r2SCAN run on interstitial H in amorphous Sn-Zn-O with an Sn/Zn atomic ratio of 1/2, number of atoms: 154, sample index: 4, Fermi level: CBM, reference: ½H₂ (remark: a learned potential made the glass; not checked against measurements) finished: formation energy at the most stable site in charge state +1 = -1.28 eV, lowest formation energy over sites at charge -1, considering only hydride configurations at -1 = 0.96 eV